DFT results

Q: What does r2SCAN-L give for aluminium monoselenide in R3m (remark: doubtful: it includes the strain energy of another functional's geometry)?
A: The ΔH<sub>f</sub> is -0.82 eV/atom.

Q: What does r2SCAN meta-GGA give for Ag<sub>2</sub>Mo<sub>2</sub>RhRu<sub>3</sub> in Amm2?
A: The room-temperature resistivity is 30.0 μΩ-cm.

Q: What does r2SCAN meta-GGA give for CuGaSnTe<sub>4</sub> in I-4 (remark: without LO-TO splitting)?
A: The maximum zone-center phonon frequency (no LO-TO splitting) is 199 cm-1.

Task: estimate the rVV10 result for palladium(IV) oxide in R-3m.
Answer: isotropic shear modulus μ (Hill approximation) 39.89 GPa, Hill Young's modulus E<sub>H</sub> 102.3 GPa, elastic constant C<sub>11</sub> 278.5 GPa, elastic constant C<sub>12</sub> 80.92 GPa and elastic constant C<sub>13</sub> 33.79 GPa

Q: What does SevenNet-0 (machine-learned potential) give for Ni<sub>2</sub>Pt<sub>2</sub>W in C2/m (remark: doubtful: it relaxed to a cell whose proportions differ from the given one's by over 8%; without LO-TO splitting)?
A: The maximum zone-center phonon frequency (no LO-TO splitting) is 211 cm-1.

Task: estimate the r2SCAN meta-GGA result for BaRhSi<sub>2</sub> in R-3m.
Answer: phonon-limited basal-plane resistivity at 300 K 44.09 μΩ-cm, phonon-limited resistivity along the c axis at 300 K 132.4 μΩ-cm, electron-phonon interaction constant lambda 0.924 and electron mean free path (EMFP) at 300 K 2.522 nm

Task: estimate the DFT (PBEsol) result for BiIn<sub>3</sub>O<sub>16</sub>Ta<sub>4</sub> in P1.
Answer: cell volume per atom 12.4 Å3/atom

Q: What does HSE06 hybrid DFT give for Fr3YF6 in I4/m?
A: The calculated band-gap energy is 7.47 eV.